When a surface Ti atom (bonded to 3 N, and to 2 O of the adsorbate; 0.9 Å above the adsorbate-free surface's top heavy atom) beside intact adsorbed RuO4 on TiN(111) slab capped by a complete layer of NH in place of the next N plane (adsorbed at an areal density of 1.08/nm²) is calculated with r2SCAN+rVV10 (remark: an idealized termination; a bond of the surface opens), the Ti-N bond length (min) is 1.92 angstrom, the longest Ti-N bond distance is 2.03 angstrom, the shortest Ti–O_ads bond distance is 1.92 angstrom and the largest Ti(surface)–O(adsorbate) bond distance is 1.93 angstrom.